Crystal; Case; Theory; Remark; Result
second transition state in the aqueous cleavage of the Si-O bond of Si(CH3)2(OH)-OSiH3 (a cluster model of a low-k organosilicate) by HF2⁻ with NH4⁺; "3 further explicit waters, etchant at 1 mol/L, its parts already together, associative path; at this point: Si-O breaks and H transfer"; B3LYP-D4/C-PCM; -; "Si-O distance (bond to the leaving group) 2.260 Å; magnitude of the imaginary frequency 90 cm-1"
second transition state in the aqueous cleavage of the Si-O bond of Si(NH2)3-OSiH3 (a cluster model of silicon oxynitride) by two HF; "3 further explicit waters, etchant at 1 mol/L, its parts already together, associative path; at this point: H transfer"; B3LYP-D4/C-PCM; -; "Si-O distance (bond to the leaving group) 1.658 Å; magnitude of the imaginary frequency 45 cm-1"
the transition state of the gas-phase silylation Co(acac)2 + Si2H6 → Co(SiH3)(acac) + SiH3OC(CH3)(CHC(CH3)(O)); "quartet path; acac: acetylacetonate"; ωB97X-D3(BJ); -; "Si-O distance (forming bond) 1.83 Å; Si-O Mayer bond order (forming bond) 0.61"
first intermediate in the aqueous cleavage of the Si-O bond of Si(OH)3-OH by HF2⁻; "4 further explicit waters, etchant at 1 mol/L, associative path; at this point: adduct"; B3LYP-D4/C-PCM; -; "Si-O distance (bond to the leaving group) 1.680 Å; Si-F distance (new bond) 1.756 Å; angle between the new bond and the bond to the leaving group 90 degrees"
the third transition state in the aqueous cleavage of the Si-O bond of Si(OSiH3)(OH)2-OSiH3 (a cluster model of SiO2) by HF2⁻; "4 further explicit waters, etchant at 1 mol/L, associative path; at this point: Si-O breaks"; B3LYP-D4/C-PCM; -; "Si-O distance (bond to the leaving group) 2.237 Å; magnitude of the imaginary frequency 116 cm-1"
product complex of the gas-phase silylation Cu(dmap)2 + Si2H6 → Cu(SiH3)(dmap) + SiH3OCH(CH2N(CH3)2)(CH3); "doublet; dmap: 1-dimethylamino-2-propoxide"; ωB97X-D3(BJ); -; "Si-O distance (bond that the reaction forms) 1.65 Å; Si-O Mayer bond order (bond that the reaction forms) 1.05"
second intermediate in the aqueous cleavage of the Si-O bond of SiF3-OTi(OH)3 (a cluster model of a silicate of Ti) by water (helped by H3PO4); "3 further explicit waters, etchant at 1 mol/L, associative path; at this point: adduct"; B3LYP-D4/C-PCM; -; Si-O distance (bond to the leaving group) 1.660 Å
second transition state in the aqueous cleavage of the Si-O bond of Si(CH=CH2)(CH3)2-OSiH3 (a cluster model of a silylated oxide or low-k film) by OH⁻; "3 further explicit waters, etchant at 1 mol/L, associative path; at this point: Si-O breaks"; B3LYP-D4/C-PCM; -; "Si-O distance (bond to the leaving group) 2.293 Å; magnitude of the imaginary frequency 118 cm-1"
intermediate in the aqueous cleavage of the Si-O bond of Si(OH)2-O in the ring Si(OH)2O(SiH2O) (a cluster model of strained SiO2) by HF with HCl; "3 further explicit waters, etchant at 1 mol/L, its parts already together, associative path; at this point: adduct"; B3LYP-D4/C-PCM; a structure keeps a stray imaginary mode; "Si-O distance (bond to the leaving group) 1.698 Å; Si-F distance (new bond) 1.669 Å; angle between the new bond and the bond to the leaving group 94 degrees"
the first intermediate in the aqueous cleavage of the Si-O bond of SiF3-OSi(OSiH3)3 (a cluster model of SiO2) by water (helped by H3PO4); "3 further explicit waters, etchant at 1 mol/L, associative path; at this point: adduct"; B3LYP-D4/C-PCM; -; Si-O distance (bond to the leaving group) 1.639 Å
initial intermediate in aqueous-phase Si–O bond breaking by HF in the SiF₃–OSiH₃ cluster model of SiO₂; "6 further explicit waters, etchant at 1 mol/L, associative path; at this point: adduct"; B3LYP-D4/C-PCM; -; Si-O distance (bond to the leaving group) 1.655 Å
the gas-phase protolysis SiBr4 + CH3C(O)OH → SiBr3OC(CH3)(O) + HBr; -; ωB97X-D3(BJ); -; "Si-O distance (new bond in the first product) 1.65 Å; Si-O Mayer bond order (new bond in the first product) 1.20; Hirshfeld charge on the Si in the first product 0.34 e; H-Br distance (new bond in the second product) 1.42 Å; H-Br Mayer bond order (new bond in the second product) 0.99"
third transition state in the aqueous cleavage of the Si-O bond of SiF2-O in the ring SiF2O(SiH2O) (a cluster model of strained SiO2) by H3PO4; "3 further explicit waters, etchant at 1 mol/L, associative path; at this point: Si-O forms and H transfer"; B3LYP-D4/C-PCM; -; "Si-O distance (bond to the leaving group) 1.786 Å; magnitude of the imaginary frequency 91 cm-1; Si-O distance (forming bond) 2.684 Å; angle between the forming bond and the bond to the leaving group 83 degrees"
third transition state in the aqueous cleavage of the Si-O bond of SiF3-OAl(OH)2(H2O) (a cluster model of a silicate of Al) by acid hydrolysis with H3O⁺; "3 further explicit waters, etchant at 1 mol/L, associative path; at this point: Si-O breaks and H transfer"; B3LYP-D4/C-PCM; -; "Si-O distance (bond to the leaving group) 2.912 Å; magnitude of the imaginary frequency 115 cm-1"
1st TS for Si-O cleavage with HF₂⁻(aq) as the etching species and the SiF₃-OSi(OH)₃ cluster standing in for SiO₂; "6 further explicit waters, etchant at 1 mol/L, associative path; at this point: Si-F forms"; B3LYP-D4/C-PCM; -; "Si-O distance (bond to the leaving group) 1.589 Å; magnitude of the imaginary frequency 101 cm-1; Si-F distance (forming bond) 2.316 Å; angle between the forming bond and the bond to the leaving group 82 degrees"